First-principles data

At the LDA on r²SCAN+rVV10 geometries level, a short-circuited TiN(111)/Hf₀.₅Zr₀.₅O₂(001)/TiN(111) capacitor with a polar Pca2_1 film and N-terminated electrodes (8 cation planes thick, ordered alloy, rock-salt TiN strained to fit the film, abrupt single-domain model, polarization counted from cubic fluorite, with 1/2 H added for each outermost cation at its top interface, polarized away from the top interface) (remark: the same calculation in HSE06 missed its lab check; an electrode reconstructed) shows an electron barrier Φe at the interface with negative bound polarization charge of 1.73 eV, a Schottky barrier for electrons ΦBn (P toward the contact) of 3.89 eV, a hole barrier height for polarization directed away from the interface of 2.32 eV and a hole barrier height for polarization directed toward the interface of 0.16 eV.

At the r²SCAN+rVV10 level, an MFM capacitor at V = 0 (film: Pca21 ZrO₂ (111), both electrodes: Ru (0001)) (6 cation planes thick, hcp Ru strained to fit the film, abrupt single-domain model, polarization counted from cubic fluorite, with 1/2 O removed and 1/2 F added for each outermost cation at its top interface, polarized toward the top interface) (remark: the same calculation in HSE06 missed its lab check) shows an electron barrier Φe at the interface with negative bound polarization charge of 1.59 eV, a Schottky barrier for electrons ΦBn (P toward the contact) of 1.74 eV, a hole barrier height for polarization directed away from the interface of 2.76 eV and a hole barrier height for polarization directed toward the interface of 2.62 eV.

At the RPBE on r²SCAN+rVV10 geometries level, a shorted thin-film capacitor of wurtzite-structured Al₀.₆₇Sc₀.₃₃N(0001) with Ti-terminated TiN(111) as top and bottom electrodes (8 cation planes thick, ordered alloy with zigzag chains of the rarer cation, rock-salt TiN strained to fit the film, abrupt single-domain model, with 1/3 N removed and 1/3 O added for each outermost cation at its top interface, polarized toward the top interface) (remark: the same calculation in HSE06 missed its lab check; the electrode is strained by up to 5.6%) shows an electron barrier Φe at the interface with negative bound polarization charge of 0.55 eV, a Schottky barrier for electrons ΦBn (P toward the contact) of 0.73 eV, a hole barrier height for polarization directed away from the interface of 2.41 eV and a hole barrier height for polarization directed toward the interface of 2.23 eV.